Simulation summary

Within r2SCAN+U, CsV(SO4)2 (P-3) is found to have an electron occupation of the 2p subshell per oxygen atom of 4.9 and an occupied O 2p band center relative to the valence band maximum of -4.22 eV.

Ca3GaAs3 (Cmce) was studied in r2SCAN+rVV10, where its electron occupation of the 4s subshell per gallium atom equals 1.1, its occupied Ga 4s band center relative to the valence band maximum equals -7.58 eV, its electron occupation of the 4p subshell per gallium atom equals 2.1, its electron occupation of the 4s subshell per arsenic atom equals 1.7, its occupied As 4s band center relative to the valence band maximum equals -10.05 eV and its electron occupation of the 4p subshell per arsenic atom equals 4.5.

Within r²SCAN, Sc2TiTaN4 (P2/m) is found to have an electron occupation of the 3d subshell per scandium atom of 1.6, an occupied Sc 3d band centre relative to E_F of -4.34 eV, an electron occupation of the 3d subshell per titanium atom of 2.4, an occupied Ti 3d band centre relative to E_F of -3.74 eV, an electron occupation of the 5d subshell per tantalum atom of 3.1 and an occupied Ta 5d band centre relative to E_F of -4.83 eV.

Within r²SCAN, Li2AgTcF8 (Cmmm) is found to have an electron occupation of the 4d subshell per silver atom of 9.4, an occupied Ag 4d band center relative to the valence band maximum of -2.56 eV, an electron occupation of the 4d subshell per technetium atom of 4.5, an occupied Tc 4d band center relative to the valence band maximum of -3.43 eV, an electron occupation of the 2p subshell per fluorine atom of 5.6 and an occupied F 2p band center relative to the valence band maximum of -3.97 eV.

TlAl(SO4)2 (P-3m1) was studied in r²SCAN, where its electron occupation of the 3p subshell per sulfur atom equals 1.2, its occupied S 3p band center relative to the valence band maximum equals -6.49 eV, its electron occupation of the 2p subshell per oxygen atom equals 4.9 and its occupied O 2p band center relative to the valence band maximum equals -3.11 eV.

Within r²SCAN, NbPdAs2 (Pnma) is found to have an electron occupation of the 4p subshell per arsenic atom of 3.5 and an occupied As 4p band centre relative to E_F of -4.27 eV.

Within r²SCAN, La2MnPt3Sb4 (P-4m2) is found to have an electron occupation of the 5d subshell per platinum atom of 9.1, an occupied Pt 5d band centre relative to E_F of -3.96 eV, an electron occupation of the 5s subshell per antimony atom of 1.6, an occupied Sb 5s band centre relative to E_F of -10.29 eV, an electron occupation of the 5p subshell per antimony atom of 3.5 and an occupied Sb 5p band centre relative to E_F of -4.15 eV.

Within r²SCAN, LiBaPuS3 (Cmcm) is found to have an electron occupation of the 5p subshell per barium atom of 6.0, an occupied Ba 5p band center relative to the valence band maximum of -13.48 eV, an electron occupation of the 6d subshell per plutonium atom of 2.1, an electron occupation of the 5f subshell per plutonium atom of 5.3, an occupied Pu 5f band center relative to the valence band maximum of -0.73 eV and an electron occupation of the 3p subshell per sulfur atom of 5.0.

WMo2Se2S4 (P3m1) was studied in r2SCAN+rVV10, where its electron occupation of the 5d subshell per tungsten atom equals 5.0, its occupied W 5d band center relative to the valence band maximum equals -2.96 eV, its electron occupation of the 4d subshell per molybdenum atom equals 5.1, its occupied Mo 4d band center relative to the valence band maximum equals -3.81 eV, its electron occupation of the 4p subshell per selenium atom equals 4.2 and its occupied Se 4p band center relative to the valence band maximum equals -3.49 eV.

TlPaI6 (C2/m) was studied in r2SCAN+rVV10, where its electron occupation of the 5p subshell per iodine atom equals 5.1 and its occupied I 5p band center relative to the valence band maximum equals -1.42 eV.

Within r²SCAN, ordered CaAg2Ga0.5Al1.5 (P-4m2) is found to have an electron occupation of the 4d subshell per silver atom of 9.7, an occupied Ag 4d band centre relative to E_F of -5.56 eV, an electron occupation of the 4s subshell per gallium atom of 1.3, an occupied Ga 4s band centre relative to E_F of -6.29 eV, an electron occupation of the 4p subshell per gallium atom of 2.6 and an occupied Ga 4p band centre relative to E_F of -2.78 eV.

Within r2SCAN+rVV10, Ca2LaZn2Ge2 (R-3m) is found to have an electron occupation of the 4s subshell per germanium atom of 1.6, an occupied Ge 4s band centre relative to E_F of -8.84 eV, an electron occupation of the 4p subshell per germanium atom of 3.9 and an occupied Ge 4p band centre relative to E_F of -2.55 eV.

Ca2ScO3 (Immm) was studied in r²SCAN, where its electron occupation of the 3d subshell per scandium atom equals 1.6, its occupied Sc 3d band centre relative to E_F equals -4.24 eV, its electron occupation of the 2p subshell per oxygen atom equals 5.2 and its occupied O 2p band centre relative to E_F equals -6.26 eV.

Within r²SCAN, HfMoC2 (R3m) is found to have an electron occupation of the 5d subshell per hafnium atom of 2.8, an electron occupation of the 4d subshell per molybdenum atom of 4.9, an occupied Mo 4d band centre relative to E_F of -4.11 eV, an electron occupation of the 2p subshell per carbon atom of 3.3 and an occupied C 2p band centre relative to E_F of -4.28 eV.

Na2SbB3O8 (P21/c) was studied in r²SCAN, where its electron occupation of the 2p subshell per oxygen atom equals 5.0 and its occupied O 2p band center relative to the valence band maximum equals -2.69 eV.

Within r2SCAN+U, MnW3(PO4)6 (R3) is found to have an electron occupation of the 3d subshell per manganese atom of 5.1, an occupied Mn 3d band center relative to the valence band maximum of -1.71 eV, an electron occupation of the 5d subshell per tungsten atom of 3.2, an occupied W 5d band center relative to the valence band maximum of -6.62 eV, an electron occupation of the 3p subshell per phosphorus atom of 1.0 and an occupied P 3p band center relative to the valence band maximum of -7.24 eV.